Within PBEsol, Sc4In3N7 in R3m is found to have an E_form of -1.09 eV per atom.
tetragonal MgSO4 in I-4 was studied in SevenNet-0 (machine-learned potential), where its E_form equals -1.96 eV per atom. In the lab, MgSO4 (Cmcm) shows a formation enthalpy of -1284.9 kJ/mol (298 K).